Simulation summary

formula  case  theory  remark  ²⁷Al quadrupolar coupling constant [MHz]  spin density integrated over the atom's Voronoi cell [electrons]
aluminium nitride  complex formed by interstitial N and a Ge dopant on an Al site, charge -1, spin 1/2, about Cs symmetry, nucleus: Al with 4 N at 1.87 to 1.89 Å, 3.21 Å from the atom with the most spin, mean of 2 alike  PBEsol on HSE06 geometries  this charge is never the stable one  1.72  0.011
α-aluminium oxide  complex formed by a Zr dopant on an Al site and a Cl dopant on an O site, charge 0, spin 1, about C1 symmetry, nucleus: Al with 5 O at 1.77 to 2.04 Å and 1 Cl at 2.11 Å, 4.0 Å from the atom with the most spin  r2SCAN on HSE06 geometries  the ground state is unsure  -6.73  0.023